Simulation summary

r²SCAN+rVV10 gives In2CuAsTe2 (Cc) a magnetic moment of 0.0 μB/atom. the study of adsorption in HSE06+D4 (starting from r²SCAN's structures) gives Nb5S4(110) surface (I4/m) a H adsorption energy (HSE06+D4) of -0.11 eV. r²SCAN+D4 predicts that NbSeS (P-3m1) has a ρ_calc of 5.31 g/cm³, an energy above the convex hull of competing phases of 9 meV/atom and a DOS at the Fermi level of 0.39 per eV per atom. r²SCAN predicts that cubic SrF2 (Fm-3m) (no spin) has a B_0 of 74 GPa. In experiments on SrF2 (Fm-3m), the bulk modulus is 67 GPa. HSE06 gives Zn2MgSe3 (Imm2) a magnetic moment of 0.0 μB/atom. r²SCAN predicts that Ni3Fe5(401) surface (Cmmm) has a surface energy γ of 2.3 J m-2. r²SCAN predicts that Cu6NaO8 (Fm-3m) has a magnetic moment of 0.2 μB/atom. r²SCAN predicts that Y5Si2B8(001) surface (P4/mbm) has a surface energy γ of 1.4 J m-2. r²SCAN predicts that BiPd2Sc5(001) surface (I4/mcm) has a surface energy γ of 1.0 J m-2. r²SCAN+rVV10 predicts that V6O11(001) surface (P-1) has a surface energy γ of 1.3 J m-2. r²SCAN gives Ti3CO2 (Fddd) a V/N of 10 Å³ per atom. r²SCAN gives the point defect V(O)⁰ in ReNiBa2O6 (Fm-3m) (in the oxygen-rich limit) a defect formation enthalpy ΔH_f of 4.7 eV. r²SCAN+rVV10 predicts that ZnYPO (P4/nmm) has a B_0 of 91 GPa. r²SCAN+rVV10 gives Ba4AsBr5 (Immm) a magnetic moment of 0.0 μB/atom. r²SCAN gives FeGaO4 (P21/c) a magnetic moment of 0.0 μB/atom. r²SCAN gives the (001) surface of WPt (P4/mmm) a work function φ of 4.4 eV. the study of a defect (r²SCAN+rVV10, against HSE06's band edges) predicts that the point defect Cd(i) in Bi3AsTe6 (R3m) has an E_form (mid-gap Fermi level, growth conditions favoring the defect) of 0.83 eV and an interstitial E_f at E_F = E_g/2 (elemental chemical potential) of -0.19 eV. r²SCAN+U predicts that V9O17 (P-1) has a ρ_calc of 4.65 g/cm³ and an energy above the convex hull of competing phases of 3 meV/atom. r²SCAN gives 312 MAX phase SnTi3C2(10-10) surface a work function φ of 3.9 eV. r²SCAN predicts that V15NbSr24O64 (R3m) has a formation enthalpy of -3.1 eV/atom. r²SCAN predicts that the (010) surface of ZrNiH3 (Cmcm) (no spin) has a surface energy γ of 1.3 J m-2. r²SCAN predicts that calcium monoaluminate (CaAl2O4) (P21) has a B_0 of 86 GPa. r²SCAN predicts that BaCaSi (Pnma) (elements: metals) has a formation energy of the most stable exchange antisite pair of 0.57 eV. r²SCAN+rVV10 gives ScTa2S6 (C2/m) a shear modulus G of 29 GPa and a modulus of elasticity of 70 GPa.